First-principles data

AgCo9Cu2 in C2/m, monoclinic, platinum-on-copper substitution, substitution level 1/8 | PET-OMat-S (machine-learned potential) | substitution energy -0.69 eV
SrMgPdAg in R3m, Ni substituting for Pd, 1 in 8 | HSE06 | substitution energy 1.61 eV
MAX-phase InNZr2, tungsten-on-zirconium substitution, substitution level 1/16 | PBEsol | substitution energy 2.82 eV
Sr3MoO6 in R-3, Sc substituting for Sr, 1 in 12 | r2SCAN | substitution energy -0.70 eV
Ca2Cu4PtGe3 in C222, Si substituting for Ge (4-fold site), 1 in 9 | HSE06 | substitution energy -0.04 eV
NiO6PtSr2 in R-3, rhombohedral, sodium-on-strontium substitution, substitution level 1/6 | PBEsol | substitution energy 4.11 eV
Mg2O4Si in P-3m1, trigonal, tantalum-on-magnesium substitution (site 1 of 2), substitution level 1/8 | HSE06 | substitution energy 4.69 eV
Te4Zr5 in I4/m, tetragonal, boron-on-tellurium substitution, substitution level 1/12 | vdW-DF-C09 (remark: doubtful: it includes the strain energy of another functional's geometry) | substitution energy 2.92 eV
Si3Y in I4/mmm, tetragonal, scandium-on-yttrium substitution (17-fold site), substitution level 1/8 | HSE06 | substitution energy 0.56 eV
Mn2Sb2Sr in P-3m1, trigonal, tin-on-antimony substitution, substitution level 1/12 | PET-OMat-S (machine-learned potential) | substitution energy 0.62 eV
Pt3Se4Te2 in R3, rhombohedral, arsenic-on-tellurium substitution (site 2 of 2), substitution level 1/8 | rev-vdW-DF2 | substitution energy 0.02 eV
Cd6S5Se in P-4m2, tetragonal, indium-on-cadmium substitution (site 1 of 3), substitution level 1/12 | r2SCAN | substitution energy 1.00 eV